DFT results

Task: estimate the r2SCAN+rVV10 result for a full inhibitor layer of butyl(dimethylamino)dimethylsilane (bound by SiMe2(nBu)(NMe2) → SiC8H20N* + ½ H2) on clean W(110) surface (grafting density 2.0 molecules/nm², 1.48 nm² simulation cell).
Answer: work function Φ 2.85 eV